According to PBEsol, Lu3Ru2Ni (P4/mmm) has a DOS within ~0.4 eV of E_F of 0.583 states/eV per atom, a G_H of 58.67 GPa, a VRH Young's modulus of 152.6 GPa, an elastic modulus C11 of 229.7 GPa, an elastic modulus C12 of 79.44 GPa and an elastic modulus C13 of 77.96 GPa.
At the PET-OMat-S (machine-learned potential) level, a neutral Pd vacancy defect (Va(Pd)) (site 3 of 5) in VCrPd14 (P4/mmm) (pure-element reservoirs, 32-atom supercell) shows an E_f of 1.56 eV.
According to vdW-DF-cx, Al2VO5 (Cmcm) has a calculated E_g of 0.00 eV.
At the HSE06 level, the (100) surface of CdHgS2 (P-4m2) (14.5 Å film) shows a specific surface energy of 0.31 J m-2.
According to MACE-MPA-0 (machine-learned potential), ScPd4Au5 (P-1) has a lowest zone-center optical phonon frequency (negative if imaginary) of 70.35 cm-1.
At the optPBE-vdW level, a (101)-oriented film of Fe8N (~8 Å thick, outermost Fe replaced by Al) shows a net spin moment of 1.68 μ_B/atom.
According to WC, Ag2Pt2AlGa (Pm) has a calculated E_g of 0.00 eV.
At the PBEsol+DMFT level, Sn substituting for Co (Sn(Co)) in D019 WCo3 (site fraction 1/18) shows a largest long-lived d-shell local moment in the paramagnetic state of 0.261 Bohr magnetons and a maximum equal-time d-shell moment of 1.480 Bohr magnetons.
According to r²SCAN, Fe5Co3Pd2 (P4/mmm) has a calculated E_g of 0.00 eV.
According to HSEsol, the (1 0 1) surface of V8W (I4/mmm) (5.7 Å slab) has an electron work function of 3.76 eV.
According to PBEsol, a neutral Zn vacancy defect (Vac(Zn)) (site 3 of 3) in ScZn3InO6 (R3m) (calculated in a cell of 33 atoms) has a net spin magnetic moment per cell of 1.998 Bohr magnetons and a highest spin moment of any atom of 0.194 Bohr magnetons.
According to r²SCAN, ordered In0.8Al0.2As (I-4) has a mean atomic volume of 27.2 Å³ per atom.
At the r²SCAN level, Al4Se3S2 (C2/m) shows a DOS within ~0.4 eV of E_F of 0.209 states/eV per atom.
At the PBEsol level, the (10-10) surface of La3Rh2CuIn3 (P-62m) (13.0 Å slab) shows a specific surface energy of 1.13 J m-2.
At the r²SCAN level, RhPd4Cu5 (P4/mmm) shows an a-axis lattice constant of 2.985 Å and a c of 14.76 Å.
At the r²SCAN level, Ga3Al3P4As2 (Cm) shows a calculated maximum bandgap in the neighbourhood of the Fermi energy of 1.726 eV and a calculated E_LUMO − E_HOMO of 1.726 eV.